DFT results

formula	symmetry	case	theory	E_surf [J/m²]	experiment
(105) Ge1 Sc3 Se2 surface	Immm	-	r²SCAN	0.74	-
dimorphite (tetraarsenic trisulfide)	-	(111) facet	r²SCAN+D4	0.15	-
InSbTe3	R3m	(01-18) surface	r²SCAN+rVV10	0.34	-
(10-17) Hf3 O13 Pb4 Te1 surface	R3m	-	r²SCAN	1.03	-
(30-1) Hf2 O1 Zr1 surface	Cc	-	r²SCAN	2.08	-
L10 MnPd	P4/mmm	(101) surface	r²SCAN	1.58	-
(110) Ir1 Sn2 surface	Fm-3m	-	r²SCAN	0.97	-
(100) B2 CoBe surface	-	-	r²SCAN	2.35	-
(110) diamond cubic silicon surface	Fd-3m	-	r²SCAN	1.73	surface energy 1.81 J/m² (single crystal, (110) face, double cantilever beam)
(010) In1 Na3 O12 P2 Si1 Zr1 surface	Cc	-	r²SCAN	1.18	-
(001) O4 Re1 Sr1 surface	I41/a	-	r²SCAN	0.48	-
(0001) Co8 Sc3 Sn1 surface	P3m1	-	r²SCAN	1.68	-
(110) chalcopyrite zinc germanium arsenide surface	-	-	r²SCAN	0.71	-
(10-1) tetracyanoethylene surface	P21/c	-	r²SCAN+D4	0.15	-
(001) N1 Ti3 Zn1 surface	Cmcm	-	r²SCAN	2.15	-
TbPtIn5	P4/mmm	(001) surface	r²SCAN	0.85	-
(21-31) aluminum oxide surface	R-3	-	r²SCAN	1.49	Al2O3 (phase not stated): mean surface energy 0.905 J/m² (polycrystal)
(105) niobium arsenide surface	I41md	-	r²SCAN	1.99	-
(301) double perovskite strontium copper tellurate surface	-	-	r²SCAN	1.21	-
MnAlB	C2/m	(10-1) surface	r²SCAN	1.89	-
Mo2FeB2	P4/mbm	(100) surface	r²SCAN	3.30	-
(-121) Ta3 Ti2 W1 surface	P-1	-	r²SCAN	2.51	-
(111) fluorite-type strontium chloride surface	Fm-3m	-	r²SCAN	0.23	-
(100) N2 Si1 Sr1 surface	P21/c	-	r²SCAN+rVV10	0.84	-
(201) Mg1 Mn1 Te2 surface	P-4m2	-	r²SCAN	0.52	-
(11-23) ordered CdSe0.2S0.8 surface	R3m	-	r²SCAN+rVV10	0.66	-
tetragonal Fe2B	I4/mcm	(321) surface	r²SCAN	2.89	-
(110) Hg1 Mg1 Te4 Zn2 surface	I-42m	-	r²SCAN+rVV10	0.39	-
(010) ordered Ga0.75Al0.25N surface	Pm	-	r²SCAN	2.15	-
(041) tetraarsenic tetraselenide surface	P21/c	-	r²SCAN+rVV10	0.19	-
(111) fcc nickel surface	-	-	r²SCAN	2.13	Ni (Fm-3m): mean surface energy 2.385 J/m² (high temperature, printed temperature unit doubtful)
(10-11) Al1 P1 Rb1 surface	P-3m1	-	r²SCAN	0.15	-